Computed values

- VCdAgO4 (space group Pnma): r²SCAN mean electron mass 0.92 electron masses